Calculated properties

r2SCAN+rVV10 predicts that Sr2US4 [Pbam] has a nearest neighbours (U–S) of 2.65 Å and a nearest neighbours (Sr–S) of 2.97 Å.
r²SCAN gives Pt2SnBi [Pmmn] a nearest neighbours (Pt–Sn) of 2.71 Å and a nearest neighbours (Pt–Bi) of 2.87 Å.
r²SCAN predicts that La9InSn2 [P4/mmm] has a nearest neighbours (La–La) of 3.56 Å, a nearest neighbours (La–Sn) of 3.56 Å and a nearest neighbours (La–In) of 3.58 Å.
r²SCAN predicts that SrY2Ag3 [P4/mmm] has a nearest neighbours (Y–Ag) of 3.06 Å and a nearest neighbours (Sr–Ag) of 3.43 Å.
r²SCAN predicts that BaSr3In4 [P4/mmm] has a nearest neighbours (Sr–In) of 3.47 Å and a nearest neighbours (Ba–In) of 3.65 Å.
r²SCAN gives Tl2Ni3PtS6 [P-3m1] a nearest neighbours (Ni–S) of 2.21 Å, a nearest neighbours (Pt–S) of 2.38 Å and a nearest neighbours (Tl–Ni) of 2.98 Å.
r²SCAN predicts that SrCu2Sb2 [P4/nmm] has a nearest neighbours (Cu–Sb) of 2.57 Å and a nearest neighbours (Sr–Sb) of 3.43 Å.
r²SCAN predicts that Sr6Ir5O15 [R32] has a nearest neighbours (Ir–O) of 2.01 Å and a nearest neighbours (Sr–O) of 2.47 Å.
r2SCAN+U predicts that AgCuCrF6 [C2/c] has a nearest neighbours (Cr–F) of 1.90 Å, a nearest neighbours (Cu–F) of 1.91 Å and a nearest neighbours (Ag–F) of 2.41 Å.
r²SCAN predicts that Cs2LaU3O12 [R-3m] has a nearest neighbours (U–O) of 1.95 Å, a nearest neighbours (La–O) of 2.42 Å and a nearest neighbours (Cs–O) of 3.44 Å.
r²SCAN predicts that Hf3PtCu2 [P-3m1] has a nearest neighbours (Hf–Cu) of 2.67 Å and a nearest neighbours (Hf–Pt) of 2.81 Å.
r²SCAN predicts that La4YSc3Se8 [R-3m] has a nearest neighbours (Sc–Se) of 2.77 Å, a nearest neighbours (Y–Se) of 2.84 Å and a nearest neighbours (La–Se) of 3.00 Å.
r2SCAN+rVV10 predicts that HgTeCl [C2/m] has a nearest neighbours (Hg–Cl) of 2.55 Å and a nearest neighbours (Hg–Te) of 2.76 Å.
r²SCAN gives Cu2C5NH4SBr [Pc] a nearest neighbours (H–C) of 1.08 Å, a nearest neighbours (N–C) of 1.34 Å, a nearest neighbours (C–C) of 1.38 Å, a nearest neighbours (C–S) of 1.77 Å, a nearest neighbours (N–Cu) of 1.98 Å and a nearest neighbours (Cu–S) of 2.19 Å.
r²SCAN gives YFe7Co5 [Imm2] a nearest neighbours (Co–Co) of 2.34 Å, a nearest neighbours (Fe–Fe) of 2.36 Å, a nearest neighbours (Fe–Co) of 2.42 Å and a nearest neighbours (Y–Fe) of 3.02 Å.
r²SCAN predicts that FeNi3Pt2 [Fmmm] has a nearest neighbours (Fe–Ni) of 2.35 Å, a nearest neighbours (Ni–Ni) of 2.35 Å and a nearest neighbours (Pt–Pt) of 2.62 Å.